PBEsol ΔSCF on r²SCAN+rVV10 geometries predicts that an F atom (bonded to C; F-C 1.31 Å; one of 4 alike) of intact adsorbed hexafluorobutadiene on monoclinic HfO₂(1̄11) fluorinated to 18.3 F atoms/nm² (adsorbate coverage of 0.76 per nm²) (remark: not checked against measurements; the surface is metastable, as it has a lower form) has a F 1s CLS relative to the F atom bonded to C in gas-phase C₄F₆, d(F–C) 1.31 Å of -0.62 eV.
PBEsol ΔSCF on r²SCAN+rVV10 geometries predicts that an F atom (in CF2; bonded to C; one of 2 alike) of reacted CF4 (split into CF2 (on N) and 2 × F (on Si)) on clean β-Si₃N₄(0001) slab (adsorbate coverage of 0.67 per nm²) (remark: not checked against measurements; the surface is metastable, as it has a lower form; other products may be lower) has a F 1s binding energy shift relative to F bonded to C in gas-phase CF₄ of -1.76 eV.
r²SCAN ΔSCF on r²SCAN+rVV10 geometries gives an F atom (in C5H2F6O2; bonded to C; one of 6 alike) of reacted hexafluoroacetylacetone (enol) (inserted into a surface Si-Si bond) on Si(100)-(2×1):H,OH with one of each on every dimer and all OH along the same edge of the row (adsorbate coverage of 0.85 per nm²) (remark: not checked against measurements; the surface is metastable, as it has a lower form; other products may be lower) a core-level F 1s binding-energy shift relative to F bonded to C in gaseous Hhfac, a mean over 6 such atoms of -2.25 eV, an initial-state part of the F 1s shift (relative to F bonded to C in gaseous Hhfac, a mean over 6 such atoms) of -0.83 eV and a final-state (screening) part of the F 1s shift (relative to F bonded to C in gaseous Hhfac, a mean over 6 such atoms) of -1.42 eV.